Calculated properties

HfSnGeSiO8 [Imm2, #44] was studied in PBEsol, where its static dielectric constant equals 31.6.

Al3GaAs3Sb [Pm, #6] was studied in PBEsol (remark: doubtful), where its static dielectric constant equals 13.6.

Na2TaNbS6 [R3, #146] was studied in PBE (remark: doubtful), where its static dielectric constant equals 39.7.

Measurements on LiNbO3 (R3c) find a static permittivity of 28 (single crystal, 298 K, component along modulating field). LiNbO3 [C2/c, #15] was studied in PBEsol, where its static dielectric constant equals 20.4.